First-principles data

Calculations on MnAg2Au6Cu2 (#12) with LDA (remark: doubtful: it includes the strain energy of another functional's geometry) yield an energy of mixing from MnAu8Cu2 and MnAg8Cu2 in the C2/m structure of -15.18 meV/atom.